Calculated properties

Al2Ca [Fd-3m, #227], Al-rich by 0.2 at.% / PBEsol + dilute-defect thermodynamics (remark: the same calculation in r2SCAN missed its lab check on diffusion in compounds; a lower path may exist) / total effective activation energy Q for diffusion by Ca_i at 300 °C, sum of interstitial formation and migration terms: 5.59 eV
Al4Ca [I4/mmm, #139], Ca-rich by 0.2 at.% / r²SCAN + dilute-defect thermodynamics (remark: this method missed its lab check on diffusion in compounds; a lower path may exist) / Q_eff (Ca interstitial, ∥ c, 300 °C), formation plus migration: 3.86 eV